| compound | system | method | remark | lowest-energy charge state when the Fermi level lies at the valence band edge of bixbyite In2O3 [e] | charge state of lowest formation energy with E_F at the CBM of In2O3 in the bixbyite structure [e] |
|---|---|---|---|---|---|
| interstitial O defect in the near-interface region of an amorphous Al2O3/bixbyite In2O3(001) stack | 0.0 Å into the amorphous Al2O3 from interface 2, bonded to 2 Al + 1 O at charge +2, bonded to 4 In at charge -2 | DFT-HSE06 | one site in one model; shallow levels aren't counted | 2 | 0.00 |